Simulation summary

a single Ru adatom on a 1-ML pseudomorphic Pd overlayer on Cu(111) was studied in r2SCAN+rVV10 (remark: a lower site may have been missed; the adatom is metastable, as it's lower once it enters or rearranges the surface; the adatom is partly embedded, or the surface buckles under it; the added element's arrangement is assumed), where its d<sub>min</sub>(adatom–Pd) at the lowest-energy adsorption site equals 2.48 Å, its z<sub>ad</sub> − z<sub>top</sub>(clean) at the lowest-energy site equals 2.10 Å, its Bader partial charge at the energetically preferred site equals 0.38 e and its absolute Hirshfeld spin moment of the adatom at its most stable site equals 2.90 μ_B.
a single Mo adatom on two layers of pseudomorphic Pd on Mo(110) was studied in r2SCAN+rVV10 (remark: a lower site may have been missed; the adatom is metastable, as it's lower once it enters or rearranges the surface; the adatom is partly embedded, or the surface buckles under it; the added element's arrangement is assumed), where its d<sub>min</sub>(adatom–Pd) at the lowest-energy adsorption site equals 2.35 Å, its z<sub>ad</sub> − z<sub>top</sub>(clean) at the lowest-energy site equals 1.24 Å, its Bader partial charge at the energetically preferred site equals 0.90 e and its absolute Hirshfeld spin moment of the adatom at its most stable site equals 1.36 μ_B.